Simulation summary

PBEsol run on magnesium zinc cadmium oxide (Mg2Zn2CdO5) (No. 8) finished: formation energy referenced to the Cm phases of Mg2Zn3O5 and Mg2Cd3O5 = 5.685 meV/atom